First-principles data

InAlBAs3 (space group Cm, monoclinic) by AFQMC -> crystal binding energy relative to isolated atoms 3.723 eV/atom
CaHOF (space group Pmn2_1, orthorhombic) by AFQMC -> crystal binding energy relative to isolated atoms 4.788 eV/atom
alpha-PbO by AFQMC -> crystal binding energy relative to isolated atoms 4.295 eV/atom [experiment: cohesive energy = 3.4214 eV per atom (red, 0 K)]
GeGaSbSe (space group P3m1, trigonal) by AFQMC -> crystal binding energy relative to isolated atoms 3.380 eV/atom
CsHS (space group R3m) by AFQMC -> crystal binding energy relative to isolated atoms 2.972 eV/atom
GaB2As3 (space group Imm2, orthorhombic) by AFQMC -> crystal binding energy relative to isolated atoms 4.088 eV/atom
CsTlTe (space group P3m1, trigonal) by AFQMC -> crystal binding energy relative to isolated atoms 2.581 eV/atom
InBr (space group Cmcm) by AFQMC -> crystal binding energy relative to isolated atoms 2.822 eV/atom
CsInH4 (space group F-43m, cubic) by AFQMC -> crystal binding energy relative to isolated atoms 2.228 eV/atom
KBO2 (space group I-42d, tetragonal) by AFQMC -> crystal binding energy relative to isolated atoms 5.385 eV/atom
CdI2-type GeI2 (space group P-3m1, trigonal) by AFQMC -> crystal binding energy relative to isolated atoms 2.573 eV/atom [experiment: cohesive energy = 2.31 eV per atom (heats of formation)]
Al2SnS (space group I-42d) by AFQMC -> crystal binding energy relative to isolated atoms 3.781 eV/atom
KNaH4N2 (space group Pm, monoclinic) by AFQMC -> crystal binding energy relative to isolated atoms 3.018 eV/atom
SrC2 (space group P42/mnm) by AFQMC -> crystal binding energy relative to isolated atoms 5.687 eV/atom
BeCdSeTe (space group Pmm2) by AFQMC -> crystal binding energy relative to isolated atoms 3.005 eV/atom
GeS (space group P4/nmm, tetragonal) by AFQMC -> crystal binding energy relative to isolated atoms 3.601 eV/atom [experiment: GeS (Pnma): cohesive energy = 715 kJ/mol (heats of formation)]
LiAlS2 (space group P3m1, trigonal) by AFQMC -> crystal binding energy relative to isolated atoms 4.240 eV/atom
KLiMg3O4 (space group Cm) by AFQMC -> crystal binding energy relative to isolated atoms 4.539 eV/atom
NaInGeO4 (space group I-4, tetragonal) by AFQMC -> crystal binding energy relative to isolated atoms 4.474 eV/atom
rock-salt CaO by AFQMC -> crystal binding energy relative to isolated atoms 5.514 eV/atom [experiment: cohesive energy = 5.46 eV per atom (atomization enthalpy at 298 K, from measured heats, thermochemical cycle)]
GaSiO3 (space group P-31m, trigonal) by AFQMC -> crystal binding energy relative to isolated atoms 5.690 eV/atom
BaSiN2 (space group I-42d, tetragonal) by AFQMC -> crystal binding energy relative to isolated atoms 5.331 eV/atom
Ba2GeSiN4 (space group I-4) by AFQMC -> crystal binding energy relative to isolated atoms 4.919 eV/atom
HSbS2 (space group C2/m, monoclinic) by AFQMC -> crystal binding energy relative to isolated atoms 3.007 eV/atom